At the GGA-PBEsol level, MoPt2Au (P4/mmm, #123) shows a Debye characteristic temperature from elastic data of 291.6 K.
According to DFT-LDA, MgTiRhIn (F-43m) (remark: without LO-TO splitting) has a highest Γ-point phonon frequency of 318 cm⁻¹.
At the GGA-PBEsol level, PbZn5S4Te2 (Cm) shows an average electron effective mass of 0.37 m₀.
According to GGA-PBEsol, AlCd (P-3m1) (4 + 4 superlattice) has a calculated bandgap of 0.00 eV.
At the r²SCAN level, RbAg2RhF6 (R-3, #148) (remark: doubtful) shows a hole effective mass (harmonic mean over directions) of 7.553 m₀.
According to HSE, LaZrGe (P4/nmm, #129) has a calculated bandgap of 0.00 eV.
At the HSE03 level, AuMgBi (F-43m) (at 3 GPa) shows an electronic DOS in a window of about ±0.2 eV centered on the Fermi energy of 0.205 states/eV per atom and an average band velocity magnitude at E_F of 9.016 10⁵ m/s.
According to rev-vdW-DF2, AlSbSiSe (P3m1) has a heat of formation of -0.31 eV/atom.